When CuHfNi2 (space group I4/mmm, No. 139) is calculated with mBEEF, the theoretical E_gap is 0.00 eV. When the AlRu2W (110) surface (space group P4/mmm, No. 123) (4.2 Å film) is calculated with r2SCAN, the E_vac − EF is 4.88 eV.